Simulation summary

- Ge2WZr2 [P4/mbm], (100) face, 13.6 Å slab: PBEsol density of electronic states g(E) within roughly 0.2 eV on either side of the Fermi level 0.662 states/eV per atom
- TaNb4VC3 [P3m1], N substituting for C (next to 3 Nb and 3 V), 1 in 12: r2SCAN+rVV10 ΔE_sub -1.41 eV